First-principles data

| compound | space group | system | method | remark | result |
|---|---|---|---|---|---|
| a shorted capacitor of tetragonal (P4mm) BaTiO3 (001) between RuO2-ended SrRuO3(001) electrodes | - | 17 cation planes thick, ending in BaO, cubic perovskite SrRuO3 strained to fit the film, abrupt single-domain model, with Pb in place of all the outermost cations at its top interface, polarized away from the top interface, at the interface that the polarization points toward | r2SCAN+rVV10 | not checked against measurements | areal density of contacts from the film's O to the electrode's Ru 6.4 per nm²; shortest length of contacts from the film's O to the electrode's Ru 2.06 Å; mean length of contacts from the film's O to the electrode's Ru 2.06 Å; areal density of contacts from the film's Ba to the electrode's O 25.4 per nm²; shortest length of contacts from the film's Ba to the electrode's O 2.80 Å; mean length of contacts from the film's Ba to the electrode's O 2.80 Å |
| bare W(110) | - | surface W atom (bonded to 10 W, and to O of the adsorbate; level with the adsorbate-free surface's top heavy atom; one of 2 alike) beside reacted CO2 (split into CO (on W) and O (on W)), coverage 0.88 per nm² | r2SCAN on r2SCAN+rVV10 geometries | other products may be lower | Bader charge of W (ground state) 0.31 e; Bader charge of W (with the core hole, counting its charge) -0.25 e; range of the initial-state W 4f7/2 shifts over the like atoms (highest less lowest) 0.23 eV |
| the gas-phase dissociative ionization e⁻ + HfCl → Hf⁺ + Cl + 2 e⁻ | - | - | PBE0-D3(BJ)//ωB97X-D3(BJ) | not checked against measurements; includes a large, rough spin-orbit shift; an atom's spin-orbit lowering may be too small | thermochemical threshold energy at 0 K 11.62 eV |
| Os3Sn7 | Im-3m | r2SCAN structure | r2SCAN + spin-orbit coupling + Boltzmann transport with a constant mean free path | the same calculation in r2SCAN missed its lab check | ordinary weak-field Hall coefficient at 295 K (negative if electron-like) 22.4 ×10⁻¹⁰ m³/C |